hybrid DFT (HSE06) predicts that interstitial tin (Sn_i) in Ag2SnSe3 [Imm2] (remark: further charges may be stable) has a transition level ε(1+/0) measured from the VBM of 0.05 eV and a transition level ε(1+/0) measured down from the CBM of 0.06 eV.

hybrid DFT (HSE06) predicts that a fluorine antisite on the oxygen site (F_O) in Sc(TeO3)F [Pnna] (Wyck. 8e, frac. coords [0.06, 0.55, 0.59]) has a transition level ε(1+/0) measured from the VBM of 3.27 eV, a transition level ε(1+/0) measured down from the CBM of 1.32 eV, a transition level ε(0/1−) measured from the VBM of 3.34 eV and a transition level ε(0/1−) measured down from the CBM of 1.25 eV.